Calculated properties

otherwise clean GaN(11-20), reaction H2(g) + CH3* → H* + CH4(g) (exchange with a surface group; the molecule's H atom bonds to the surface group's C atom, and the rest of the molecule stays on the surface) at a surface Ga atom, a neighbouring N bears H, 1.14 nm² cell by r²SCAN+rVV10 (remark: not checked against measurements; a state may be no true minimum) => E$_a$ from the adsorbed state 1.18 eV, effective energy barrier including the desorption step (largest climb from any state to any later state) 1.18 eV
CuAu-ordered GaAlAs$_2$ (P-4m2), Cr$_{\mathrm{Al}}$ center, ordered alloy, elemental reference states for all atomic chemical potentials by rev-vdW-DF2 with HSE06 band edges (remark: not checked against measurements) => formation energy (E$_F$ = E$_g$/2) 2.19 eV, favored charge state for the Fermi level at the gap center 0.00 e